Computed values

PBEsol+D3(BJ) predicts that La2AuHgSi2 in P-6m2 has a N(E) within ~0.2 eV of EF of 0.775 states/eV per atom.

r2SCAN-L predicts that TiCuB in P-3m1 has a N(E) within ~0.2 eV of EF of 0.492 states/eV per atom.

GGA-PBEsol gives Ir7Ga3 intermetallic in C2/m a N(E) within ~0.2 eV of EF of 0.998 states/eV per atom.

r²SCAN gives TaCu5 intermetallic in P-62m a N(E) within ~0.2 eV of EF of 0.410 states/eV per atom.

r²SCAN gives Nb2NiPt intermetallic in P2/m (+0.75% biaxial strain in the (001) plane) a N(E) within ~0.2 eV of EF of 0.945 states/eV per atom, a strain-induced change in total energy of 1.825 meV per atom and an average in-plane stress (tensile positive) of 2.747 GPa.

MVS predicts that the samarium nickel ruthenium germanide SmNiRuGe2 in I-4m2 (at 4.5 GPa) has a N(E) within ~0.2 eV of EF of 1.161 states/eV per atom, a DOS spin polarization near EF of 63.66 % and a max. atomic spin moment ms of 5.334 μ_B.

rev-vdW-DF2 predicts that Ti2GaC in R3m (+2% uniaxial strain along [1-100]) has a N(E) within ~0.2 eV of EF of 0.343 states/eV per atom and an average vF of 4.224 10⁵ m/s.

r2SCAN+D3(BJ) predicts that NbSn2Se2S4 in C2/m (+0.75% biaxial strain in the (001) plane) has a N(E) within ~0.2 eV of EF of 0.238 states/eV per atom, a strain-induced change in total energy of 0.756 meV per atom and an average in-plane stress (tensile positive) of 0.641 GPa.